Simulation summary

Bi2O2S (P-3m1); hybrid DFT (HSE06); calculated Eg (direct) 2.83 eV
FeMnO₄ (Cmcm, No. 63); r2SCAN+U; calculated Eg (direct) 0.40 eV
ZnMg₂N₂ (C2/m, No. 12); hybrid DFT (HSE06); calculated Eg (direct) 1.71 eV; calculated density 3.95 g/cc
CuLiP₂O₆ (C2/c, No. 15); DFT (r2SCAN); calculated Eg (direct) 2.32 eV
CsN₃ (C2/m, No. 12); hybrid DFT (HSE06); calculated Eg (direct) 5.73 eV
IrAuF₇ (Imma, No. 74); DFT (PBE); calculated Eg (direct) 0.18 eV
Au₃CsO₂ (P3̄m1, No. 164); hybrid DFT (HSE06); calculated Eg (direct) 3.03 eV
MnCa₂As₂ (Ibam, No. 72); DFT (r2SCAN); calculated Eg (direct) 1.44 eV
IrPS (P2₁3, No. 198); hybrid DFT (HSE06); calculated Eg (direct) 3.19 eV
IrAsTe (P2₁3, No. 198); hybrid DFT (HSE06); calculated Eg (direct) 2.00 eV
LiBePS4 (P-42c); hybrid DFT (HSE06); calculated Eg (direct) 3.61 eV
Dy₂SeS₂ (Immm, No. 71); hybrid DFT (HSE06) (remark: 4f levels left out); calculated Eg (direct) 2.97 eV